Simulation summary

Q: What does DFT-HSE06 give for substitutional N at the Si site near the interface between SiO₂ and the polar faces of 4H-SiC (C-coordinated site (CN = 4) in 4H-SiC, d = 0.6 Å from interface 2, (0001̄) C face in contact with SiO₂) (remark: one site in one model; its depth differs with its charge)?
A: The total spin magnetic moment (q = +2) is 1 Bohr magnetons, the shortest bond length of the N atom, to C, charge state +2 is 1.317 Å, the intrinsic atomic orbital (IAO) partial charge of N in charge state +2 is -0.24 e and the Hirshfeld spin moment of the N atom carrying the most spin, charge state +2 is 0.49 Bohr magnetons.

Q: What does HSE06+D3(BJ) give for an O dangling bond (backed by one Hf) with Cl in place of the O near the interface of amorphous HfO₂ on monolayer MoS₂ (d_int = 2.0 Å (in a-HfO₂, from interface #1)) (remark: one site in one model)?
A: The total spin magnetic moment (q = 0) is 0.00 Bohr magnetons, the shortest bond length of the Cl atom, to Hf, charge state 0 is 2.380 Å and the intrinsic atomic orbital (IAO) partial charge of Cl in charge state 0 is -0.39 e.

Q: What does DFT-HSE06 give for oxygen vacancy with 2 incorporated hydrogen atoms near the interface of monoclinic HfO₂(001) on amorphous SiO₂ (0.7 Å from interface 1, on the monoclinic HfO₂ side) (remark: one site in one model)?
A: The total spin magnetic moment (q = +1) is 1 Bohr magnetons and the Hirshfeld spin moment of the Hf atom carrying the most spin, charge state +1 is 0.47 Bohr magnetons.

Task: estimate the DFT-HSE06 result for oxygen vacancy near the Al₂O₃/Ge(001) interface (in amorphous Al₂O₃, 0.4 Å from interface 1 (Al₂O₃ on the top Ge(001) surface), site bonded to 1 Al and 2 Ge) (remark: one site in one model; the carrier is trapped on other atoms nearby; its rebonding leaves an atom further out short of a bond).
Answer: total spin magnetic moment (q = -1) 1 Bohr magnetons, shortest distance between neighboring atoms across the vacancy, Ge-Al, charge state -1 3.29 Å and Hirshfeld spin moment of the Ge atom carrying the most spin, charge state -1 0.28 Bohr magnetons

Q: What does DFT-HSE06 give for the S_Si–H complex near the Si(001)/SiO₂ interface (4.0 Å on the silicon side of interface no. 1) (remark: one site in one model)?
A: The total spin magnetic moment (q = +1) is 0.00 Bohr magnetons.

Task: estimate the RPBE-D3(0) on r2SCAN+rVV10 geometries result for a single selenium atom on a suspended graphene membrane with one six-membered ring removed and the 6 pore-rim atoms replaced by oxygen (at the saddle point for passage through the sheet).
Answer: total m_spin 2 Bohr magnetons

Task: estimate the DFT-HSE06 result for an N dangling bond (backed by three Ga) with S in place of the N near the interface of Si3N4 on the polar faces of GaN (1.0 Å into the GaN from interface 2, the N face, (000-1), of GaN against Si3N4) (remark: one site in one model).
Answer: total spin magnetic moment (q = 0) 0.00 Bohr magnetons, shortest bond length of the S atom, to Ga, charge state 0 2.207 Å and intrinsic atomic orbital (IAO) partial charge of S in charge state 0 -0.12 e

Task: estimate the DFT-HSE06 result for a regular Si-Si bond with an added F atom near the SiO₂/Si₀.₇₅Ge₀.₂₅(001) interface, Si₀.₇₅Ge₀.₂₅ strained to Si (d_int = 1.5 Å (in Si₀.₇₅Ge₀.₂₅, from interface #1)) (remark: one site in one model; the passivant doesn't stay bonded at the defect; the defect moves or rebonds away from this site; its depth differs with its charge).
Answer: total spin magnetic moment (q = -1) 0.00 Bohr magnetons, shortest bond length of the F atom, to Si, charge state -1 1.605 Å and intrinsic atomic orbital (IAO) partial charge of F in charge state -1 -0.54 e

Q: What does rev-vdW-DF2 on r2SCAN+rVV10 geometries give for one bromine atom on free-standing monolayer hexagonal BN with a six-atom pore (one missing hexagon) (at its landing site)?
A: The total m_spin is 1 Bohr magnetons.

Q: What does DFT-HSE06 give for an N vacancy near the interface of SiO2 on GaN(1-100) (1.7 Å into the GaN from interface 1, at a site bonded to 4 Ga) (remark: one site in one model; the defect moves or rebonds away from this site)?
A: The total spin magnetic moment (q = +1) is 0.00 Bohr magnetons and the shortest Ga···Ga separation across the vacancy, charge state +1 is 3.19 Å.

Task: estimate the DFT-HSE06 result for a Si vacancy near the interface of a ZrO₂/SiO₂ stack on Si(001) (on the Si side, 7.2 Å from interface 1 (SiO₂ on the top (001) face of Si), site with 4 Si nearest neighbors) (remark: one site in one model; the defect moves or rebonds away from this site).
Answer: total spin magnetic moment (q = -1) 1 Bohr magnetons, shortest Si···Si separation across the vacancy, charge state -1 2.42 Å and Hirshfeld spin moment of the Si atom carrying the most spin, charge state -1 0.44 Bohr magnetons

Task: estimate the DFT-HSE06 result for a near-interfacial C_i defect in the Al₂O₃-on-4H-SiC(0001) structure (4.4 Å deep in the 4H-SiC from interface 1, Si face (0001) in contact with Al₂O₃, bonds to 1 C + 2 Si in charge state +2, to 1 C + 3 Si in charge state -2) (remark: one site in one model).
Answer: total spin magnetic moment (q = 0) 2 Bohr magnetons, distance from the C atom to its nearest bonded neighbour, C, charge state 0 1.371 Å, intrinsic atomic orbital (IAO) partial charge of C in charge state 0 -0.64 e and Hirshfeld spin moment of the C atom carrying the most spin, charge state 0 0.57 Bohr magnetons

Q: What does DFT-HSE06 give for defect complex of N_O and H near the interface of amorphous Al₂O₃ on amorphous In₃GaZn₂O₈ (d_int = 2.4 Å (in a-In₃GaZn₂O₈, from interface #1)) (remark: one site in one model; the passivant doesn't stay bonded at the defect; its depth differs with its charge)?
A: The total spin magnetic moment (q = +6) is 0.00 Bohr magnetons.

Q: What does DFT-HSE06 give for the oxygen-vacancy–nitrogen complex near the interface of a-Al₂O₃-capped β-Ga₂O₃(2̄01) (d_int = 0.7 Å (in a-Al₂O₃, from interface #2)) (remark: one site in one model)?
A: The total spin magnetic moment (q = -1) is 0.00 Bohr magnetons, the shortest bond length of the N atom, to Al, charge state -1 is 1.899 Å and the intrinsic atomic orbital (IAO) partial charge of N in charge state -1 is -1.01 e.

Q: What does DFT-HSE06 give for a Ge dangling bond (backed by two O and one Ge) with P in place of the Ge near the interface of GeO2 on Ge(001) (model 2) (d_int = 1.2 Å (in a-GeO₂, from interface #1)) (remark: one site in one model; the defect moves or rebonds away from this site; its depth differs with its charge)?
A: The total spin magnetic moment (q = +1) is 1 Bohr magnetons, the shortest bond length of the P atom, to O, charge state +1 is 1.542 Å, the intrinsic atomic orbital (IAO) partial charge of P in charge state +1 is 1.71 e and the Hirshfeld spin moment of the Ge atom carrying the most spin, charge state +1 is 0.26 Bohr magnetons.

Task: estimate the DFT-HSE06 result for an O vacancy with added H near the interface of amorphous Al2O3 on amorphous SiO2 (0.5 Å into the amorphous SiO2 from interface 1) (remark: one site in one model; the passivant doesn't stay bonded at the defect; its depth differs with its charge).
Answer: total spin magnetic moment (q = +3) 0.00 Bohr magnetons, shortest bond length of the H atom, to O, charge state +3 0.965 Å and intrinsic atomic orbital (IAO) partial charge of H in charge state +3 0.44 e

Task: estimate the DFT-HSE06 result for defect complex of C_O and H near the interface of amorphous Al₂O₃ on amorphous InGaZnO₄ (d_int = 2.8 Å (in a-InGaZnO₄, from interface #1)) (remark: one site in one model; the passivant doesn't stay bonded at the defect; its depth differs with its charge).
Answer: total spin magnetic moment (q = +7) 0.00 Bohr magnetons

Q: What does DFT-HSE06 give for oxygen vacancy with incorporated nitrogen near the interface between amorphous HfO₂ and the amorphous In₃GaZn₂O₈ beneath it (d_int = 0.5 Å (in a-In₃GaZn₂O₈, from interface #2)) (remark: one site in one model)?
A: The total spin magnetic moment (q = +4) is 1 Bohr magnetons, the shortest bond length of the N atom, to O, charge state +4 is 1.320 Å, the intrinsic atomic orbital (IAO) partial charge of N in charge state +4 is -0.02 e and the Hirshfeld spin moment of the N atom carrying the most spin, charge state +4 is 0.57 Bohr magnetons.

Q: What does DFT-HSE06 give for an O vacancy near the interface of monoclinic ZrO₂(001) on amorphous SiO₂ (z = 1.9 Å into a-SiO₂ (z = 0 at interface 2), bonding neighbors: 2 Si) (remark: one site in one model)?
A: The total spin magnetic moment (q = 0) is 0.00 Bohr magnetons and the shortest Si···Si separation across the vacancy, charge state 0 is 2.40 Å.

Task: estimate the DFT-HSE06 result for In on P's site near the interface of Al2O3 on In-terminated InP(001) (4.7 Å into the InP from interface 2, the lower cation-terminated (001) face of InP against Al2O3, at a site bonded to 4 In) (remark: one site in one model).
Answer: total spin magnetic moment (q = 0) 0.00 Bohr magnetons, distance from the In atom to its nearest bonded neighbour, In, charge state 0 2.685 Å and intrinsic atomic orbital (IAO) partial charge of In in charge state 0 -0.15 e

Task: estimate the DFT-HSE06 result for an Al dangling bond backed by three N, with the Al replaced by Ge, near the Si₃N₄/polar Al₀.₂₅Ga₀.₇₅N interfaces (Al₀.₂₅Ga₀.₇₅N side of interface 1 with Si₃N₄ (Al₀.₂₅Ga₀.₇₅N(0001), metal polarity), distance 0.7 Å) (remark: one site in one model).
Answer: total spin magnetic moment (q = 0) 0.00 Bohr magnetons, shortest bond length of the Ge atom, to N, charge state 0 2.028 Å and intrinsic atomic orbital (IAO) partial charge of Ge in charge state 0 0.59 e

Q: What does DFT-HSE06 give for a Ge vacancy defect near the (001) Ge/SiO₂ interface (d = 4.9 Å into Ge from interface 1, 4 bonded Ge neighbours) (remark: one site in one model)?
A: The total spin magnetic moment (q = +1) is 1 Bohr magnetons, the shortest Ge···Ge separation across the vacancy, charge state +1 is 3.07 Å and the Hirshfeld spin moment of the Ge atom carrying the most spin, charge state +1 is 0.37 Bohr magnetons.

Q: What does DFT-HSE06 give for the oxygen-vacancy–nitrogen complex near the interface of o-Hf₀.₅Zr₀.₅O₂(100) grown on a-Al₂O₃ (d_int = 0.7 Å (in a-Al₂O₃, from interface #1)) (remark: one site in one model; the passivant doesn't stay bonded at the defect)?
A: The total spin magnetic moment (q = +5) is 0.00 Bohr magnetons, the shortest bond length of the N atom, to O, charge state +5 is 1.211 Å and the intrinsic atomic orbital (IAO) partial charge of N in charge state +5 is 0.37 e.

Task: estimate the DFT-HSE06 result for an O vacancy with added NH near the interface of amorphous La₂O₃ on amorphous SiO₂ (d_int = 1.8 Å (in a-La₂O₃, from interface #1)) (remark: one site in one model; the passivant doesn't stay bonded at the defect).
Answer: total spin magnetic moment (q = +2) 0.00 Bohr magnetons

Q: What does DFT-HSE06 give for gallium on the silicon site near the interface of SiO₂ on polar-face Al₀.₂₅Ga₀.₇₅N (Al₀.₂₅Ga₀.₇₅N(0001̄)/a-SiO₂, N face, interface 2, 1.2 Å into a-SiO₂, site coordinated by 1 N + 3 O) (remark: one site in one model)?
A: The total spin magnetic moment (q = +1) is 0.00 Bohr magnetons, the shortest bond length of the Ga atom, to O, charge state +1 is 1.760 Å and the intrinsic atomic orbital (IAO) partial charge of Ga in charge state +1 is 1.13 e.

Q: What does DFT-HSE06 give for a Si vacancy defect near the (001) Si/Si₃N₄ interface (d = 5.4 Å into Si from interface 1, 4 bonded Si neighbours) (remark: one site in one model)?
A: The total spin magnetic moment (q = -2) is 0.00 Bohr magnetons and the shortest Si···Si separation across the vacancy, charge state -2 is 2.70 Å.

Task: estimate the DFT-HSE06 result for interstitial O atom in the vicinity of the a-HfO₂/a-In₂O₃ interface (interface 2, depth 3.0 Å into a-HfO₂, CN(Hf) = 3 and CN(O) = 1 for charge 0, CN(Hf) = 3 for charge -2) (remark: one site in one model).
Answer: total spin magnetic moment (q = 0) 0.00 Bohr magnetons, distance from the O atom to its nearest bonded neighbour, O, charge state 0 1.441 Å and intrinsic atomic orbital (IAO) partial charge of O in charge state 0 -0.44 e

Q: What does DFT-HSE06 give for an O vacancy near the interface of HfO₂/SiO₂ on Si(110) (0.1 Å into the amorphous HfO2 from interface 2, the first interface of SiO2 with HfO2, at a site bonded to 2 Hf + 1 Si) (remark: one site in one model)?
A: The total spin magnetic moment (q = +1) is 1 Bohr magnetons, the shortest distance between neighboring atoms across the vacancy, Si-Hf, charge state +1 is 3.39 Å and the Hirshfeld spin moment of the Si atom carrying the most spin, charge state +1 is 0.60 Bohr magnetons.

Q: What does DFT-r2SCAN give for an extra Ni atom in amorphous SiOₓ with x = 1.75 (in the +3 charge state, mean over the most stable site of each cell) (remark: the glass is a bond-switching model; charge or spin leaves the guest in some cells; an electronic state is unsure)?
A: The N↑ − N↓ is 1 Bohr magnetons.

Q: What does RPBE-D3(0) on r2SCAN+rVV10 geometries give for one O2 molecule on free-standing monolayer h-BN with a triangular 16-atom hole (ten B and six N) whose 12 rim atoms are replaced by O (in the vdW physisorption well on the side called upper, the two sides of the relaxed defect not being equivalent)?
A: The total m_spin is 2 Bohr magnetons.

Q: What does DFT-HSE06 give for In_Si near the a-SiO₂/a-InGaZnO₄ interface (z = 1.4 Å into a-SiO₂ (z = 0 at interface 1), bonding neighbors: 4 O) (remark: one site in one model)?
A: The total spin magnetic moment (q = 0) is 1 Bohr magnetons, the shortest bond length of the In atom, to O, charge state 0 is 1.938 Å, the intrinsic atomic orbital (IAO) partial charge of In in charge state 0 is 1.28 e and the Hirshfeld spin moment of the O atom carrying the most spin, charge state 0 is 0.54 Bohr magnetons.

Q: What does DFT-HSE06 give for a Si dangling bond (backed by three N) with P in place of the Si near the interface of SiO2 on Si3N4 (model 2) (d_int = 2.3 Å (in a-Si₃N₄, from interface #1)) (remark: one site in one model; its depth differs with its charge)?
A: The total spin magnetic moment (q = -1) is 1 Bohr magnetons, the shortest bond length of the P atom, to N, charge state -1 is 1.696 Å, the intrinsic atomic orbital (IAO) partial charge of P in charge state -1 is 0.66 e and the Hirshfeld spin moment of the P atom carrying the most spin, charge state -1 is 0.60 Bohr magnetons.